* Ta3NiS6 [P6322], neutral Ni-on-S antisite, 40-atom cell, from the pure elements: r²SCAN defect formation energy 3.49 eV
* AuPt2Sr6 [P-31m, No. 162], (11-20) face, film 3.7 angstroms in thickness: r²SCAN electronic DOS in a window of about ±0.2 eV centered on the Fermi energy 0.588 states/eV per atom
* AlN [F-43m, No. 216], Co substituting for Al, 1/27 substitution: TASK cell spin magnetic moment 4.002 μ_B, highest spin moment of any atom 2.883 μ_B
* In2Sc3Mg [P-3m1, No. 164]: r²SCAN electronic DOS in a window of about ±0.4 eV centered on the Fermi energy 0.683 states/eV per atom
* ZrHf3O [P1, No. 1]: DFT-LDA electronic DOS in a window of about ±0.4 eV centered on the Fermi energy 0.678 states/eV per atom
* MgO [P63mc], (10-10) surface, 11.3 Å film: GGA-PBEsol electron affinity χ 3.10 eV [experiment: MgO (Fm-3m): electron affinity = 0.85 eV]
* Sn2HfSiO8 [Immm, No. 71]: GGA-PBEsol (remark: without LO-TO splitting) highest Γ-point phonon frequency 823 cm⁻¹
* V2Ta3C5 [C2/m, No. 12], (100) face, film 8.9 angstroms in thickness: r²SCAN electronic DOS in a window of about ±0.2 eV centered on the Fermi energy 0.319 states/eV per atom
* CsCl-type RuTi: DFT-LDA electronic DOS in a window of about ±0.4 eV centered on the Fermi energy 0.316 states/eV per atom
* ScTi5Co6 [Immm], (001) surface, 12.6 Å film: GGA-PBEsol electronic DOS in a window of about ±0.2 eV centered on the Fermi energy 0.901 states/eV per atom, highest spin moment of any atom 0.000 μ_B
* Ti3ZrHfN5 [R3m, No. 160], neutral interstitial H, 40-site supercell, all Δμ = 0 relative to the elemental phases: r²SCAN defect formation energy 1.66 eV
* ramsdellite TiO2: r2SCAN0 theoretical maximum bandgap in the neighbourhood of the Fermi energy 5.218 eV, theoretical energy gap between occupied and unoccupied states 5.218 eV [experiment: TiO2 (anatase, I41/amd): band gap = 3.3 eV]
* RbSb [P2_12_12_1, No. 19], (001) face, film 12.7 angstroms in thickness: TM (remark: doubtful: it includes the strain energy of another functional's geometry) surface formation energy 0.20 J/m2
* tetragonal TlS [I4/mcm], (101) surface, 5.1 Å film: HSE06@PBE theoretical energy band gap 2.20 eV [experiment: bulk TlS (I4/mcm): band gap = 0.9 eV]
* Al4NiPt3 [P4/mmm, No. 123]: GGA-PBEsol electronic DOS in a window of about ±0.4 eV centered on the Fermi energy 0.389 states/eV per atom
* Al2GaInSe6 [Cm, No. 8]: MN12-SX theoretical energy band gap 1.62 eV